DFT results

polar orthorhombic (Pca21) HfO2 with Nd on 6.25% of the cation sites and compensating vacancies on 1.56% of the O sites, (001) film at -2% biaxial strain, one quasi-random Hf30Nd2O63 cell, single domain, axis 1 the long one and 3 along the polarization as counted from fluorite
functional: LDA
remark: not checked against measurements
33 component of the piezoelectric stress tensor e: -1.15 C/m²
31 component of the piezoelectric stress tensor e: -0.69 C/m²
32 component of the piezoelectric stress tensor e: -1.52 C/m²
15 component of the piezoelectric stress tensor e: 0.03 C/m²
24 component of the piezoelectric stress tensor e: 0.82 C/m²

wurtzite AlN with In on 4.17% of the cation sites and Lu on 4.17% of the cation sites, stress-free, one quasi-random Al44In2Lu2N48 cell, single domain
functional: HSE06
remark: not checked against measurements
33 component of the piezoelectric stress tensor e: 1.58 C/m²
31 component of the piezoelectric stress tensor e: -0.62 C/m²
15 component of the piezoelectric stress tensor e: -0.33 C/m²
e31,f: -1.13 C/m²

polar orthorhombic (Pca21) ZrO2 with Sb on 12.5% of the cation sites and compensating vacancies on 3.12% of the O sites, stress-free, one quasi-random Zr28Sb4O62 cell, single domain, axis 1 the long one and 3 along the polarization as counted from fluorite
functional: LDA
remark: not checked against measurements; functionals disagree widely
33 component of the piezoelectric stress tensor e: -1.70 C/m²

Lu-doped wurtzite GaN with Lu on 8.33% of cation sites, (0001) film, -1% biaxial strain, one Ga44Lu4N48 SQS, single-domain
functional: r²SCAN
remark: not checked against measurements
33 component of the piezoelectric stress tensor e: 0.79 C/m²
31 component of the piezoelectric stress tensor e: -0.52 C/m²
15 component of the piezoelectric stress tensor e: -0.33 C/m²
e31,f: -0.77 C/m²

w-GaN:Sc with Sc at 33.3% of cation sites, located in every other (0001) cation plane, fully relaxed Ga32Sc16N48 supercell, single-domain
functional: GGA-PBEsol
remark: not checked against measurements
33 component of the piezoelectric stress tensor e: 1.27 C/m²
31 component of the piezoelectric stress tensor e: -0.42 C/m²
15 component of the piezoelectric stress tensor e: -0.30 C/m²
e31,f: -1.01 C/m²

wurtzite AlN with Y on 25% of the cation sites, with the dopants filling whole columns along c, stress-free, Al36Y12N48 cell, single domain
functional: LDA
remark: not checked against measurements
33 component of the piezoelectric stress tensor e: 1.99 C/m²
31 component of the piezoelectric stress tensor e: -0.73 C/m²
15 component of the piezoelectric stress tensor e: -0.46 C/m²
e31,f: -1.54 C/m²

wurtzite-structure Al0.75Sc0.25N containing 4.17 at.% zinc and 4.17 at.% zirconium relative to total cations, no applied stress, one SQS realization with cell contents Al32Sc12Zr2Zn2N48, uniformly poled (one domain)
functional: GGA-PBEsol
remark: not checked against measurements
33 component of the piezoelectric stress tensor e: 2.53 C/m²
31 component of the piezoelectric stress tensor e: -0.74 C/m²
15 component of the piezoelectric stress tensor e: -0.30 C/m²
e31,f: -2.34 C/m²

Al-doped wurtzite Ga0.75Sc0.25N with Al on 50% of cation sites, no applied stress, one SQS realization with cell contents Al24Sc12Ga12N48, uniformly poled (one domain)
functional: GGA-PBEsol
remark: not checked against measurements
33 component of the piezoelectric stress tensor e: 2.05 C/m²
31 component of the piezoelectric stress tensor e: -0.66 C/m²
15 component of the piezoelectric stress tensor e: -0.28 C/m²
e31,f: -1.71 C/m²